formula; symmetry; system; method; density of states N(E) averaged over approximately EF ± 0.2 eV [states/eV per atom]
tetragonal Ir₈Pt; I4/mmm, #139; -; HSE12s; 0.792
CuSnSb; P3m1; (11-20) surface, 10.1 Å film; HSE06 hybrid DFT; 0.303
orthorhombic AuAg₃; Cmcm, #63; -; DFT (PBEsol); 0.311
tetragonal Sr₂PdGa₁₀; I4/mmm, #139; (101) face, 4.3 Å thick layer; HSE06 hybrid DFT; 0.345